r2SCAN+rVV10 with HSE06 band edges predicts that P31c Si3N4(10-10) on R-3m Bi2Te3(0001) has a valence offset (film less substrate) of -1.68 eV and a conduction offset (film less substrate) of 4.38 eV.
r2SCAN+rVV10 with HSE06 band edges predicts that Pca21 Bi2MoO6(110) on P42/mnm MgH2(100) has a valence offset (film less substrate) of -0.66 eV and a conduction offset (film less substrate) of -2.48 eV.
hybrid DFT (HSE06) predicts that tetragonal ZnSnAs₂ (100) with a zinc-blende BeTe (100) overlayer, lattice match 3 (remark: not checked against measurements) has a valence offset (film less substrate) of -0.09 eV.
r2SCAN+rVV10 with HSE06 band edges predicts that Pmn21 AgCd2GaS4(100) on P3121 BiPO4(10-10) has a valence offset (film less substrate) of 2.16 eV and a conduction offset (film less substrate) of -0.53 eV.